Simulation summary

Al3Nb in I4/mmm, tetragonal, Ni in solid solution, rich limits set by the pure elements or spontaneous vacancies, ignoring other compounds
functional: optB86b-vdW on r2SCAN geometries
remark: the same calculation in r2SCAN missed its lab check
Q (V_Al mechanism, equilibrium, Nb-rich, from the most stable site): 3.54 eV
equilibrium activation energy for diffusion by the Al vacancy mechanism, relative to its most stable site (Al-rich limit): 4.83 eV